{"compound": "orthorhombic AsNbO4", "space_group": "#31", "system": "-1.2% uniaxial strain along [001]", "method": "HSE06@PBE", "theoretical smallest direct gap [eV]": 4.086}
{"compound": "monoclinic WP2", "system": "+1.6% uniaxial strain along [010]", "method": "DFT (PBEsol)", "density of states within about 0.2 eV of the Fermi level [states/eV per atom]": 0.288, "energy relative to the unstrained cell [meV/atom]": 3.251, "uniaxial stress, positive in tension [GPa]": 4.483}